Task: estimate the r2SCAN meta-GGA result for SnZr6Te (space group Pm-3).
Answer: average Bader volume of Zr 19.5 Å³, average Bader volume of Sn 29.7 Å³ and average Bader volume of Te 30.3 Å³

Task: estimate the r2SCAN meta-GGA result for GaRh2Y5 (space group I4/mcm).
Answer: local magnetic moment on Ga 0.04 μB

Task: estimate the r2SCAN meta-GGA result for Pd3Nb2S8 (space group Pbam).
Answer: hydrostatic pressure coefficient of the energy gap -67.6 meV/GPa, calculated band-gap deformation potential dE_g/d ln V 1.59 eV, calculated direct-gap volume deformation potential a_V 1.40 eV and bulk modulus 23.5 GPa

Q: What does r2SCAN meta-GGA give for CuPdPt2O6 (space group Cmmm)?
A: The E_form is -0.66 eV per atom.

Task: estimate the r2SCAN meta-GGA result for Cu3PtY2Ge4 (space group P-4m2).
Answer: shear modulus G 35.2 GPa, Young modulus 95.9 GPa, Poisson's ratio 0.36, crystal density 8.26 g/cm3, bulk modulus 115 GPa and universal anisotropy index A^U 0.11

Q: What does r2SCAN+U+rVV10 give for Mn2Fr3I8 (space group R-3m)?
A: The magnetization M is 0.69 μB per atom.

Task: estimate the r2SCAN meta-GGA result for CuFe4Ta (space group F-43m).
Answer: real part of the dielectric constant at a wavelength of 633 nm 0.20 and optical dielectric constant (imaginary part, 633 nm) 27

Task: estimate the r2SCAN+rVV10 result for Ca3Ga2Cl8 (space group C2/m).
Answer: V_zz at the Ga nucleus -0.58 ×10²¹ V/m², η_Q(Ga) 0.03, abs(C_Q) for Ga 2.40 MHz and highest Ga NQR frequency 1.20 MHz

Task: estimate the r2SCAN meta-GGA result for the 119Sn Mössbauer spectrum of SnIn2S4 (space group Pnma).
Answer: Sn IS vs. CaSnO3 or SnO2 3.66 mm/s, nuclear quadrupole splitting of Sn 1.07 mm/s, V_zz at the Sn nucleus -11.7 ×10²¹ V/m² and η_Q(Sn) 0.83

Task: estimate the r2SCAN meta-GGA result for Ir9CrNb2 (space group P4/mmm).
Answer: absolute local spin moment on Cr including SOC 2.44 μB and total spin magnetic moment with spin-orbit coupling 1.57 μB per formula unit

Task: estimate the r2SCAN meta-GGA result for Li3SbS4 (space group I-42m).
Answer: abs(C_Q) for S 34.3 MHz and highest S NQR frequency 17.2 MHz

Q: What does r2SCAN meta-GGA give for Co2Zr2Si (space group C2/c)?
A: The energy width ΔE of the hyperbolic window is 0.00 eV and the ⟨ε_2^inter⟩ (800–2500 nm) is 45.